DFT results

Within r²SCAN+rVV10, TaCl5 adsorbed on Si0.5Ge0.5(100)-(2×1), with one Cl on each dimer atom (coverage 0.82 per nm², intact) (remark: one random arrangement of the alloy) is found to have a min. d(Ta–Cl), adsorbate Ta to surface Cl of 2.89 Å and a largest change in Ta–Cl bond distance upon adsorption of 0.055 Å.

Within r²SCAN+rVV10, TaCl5/Ge(100)-(2×1)-Cl (one Cl bonded to each dimer atom) (coverage 0.78 per nm², intact) is found to have a min. d(Ta–Cl), adsorbate Ta to surface Cl of 2.84 Å and a largest change in Ta–Cl bond distance upon adsorption of 0.062 Å.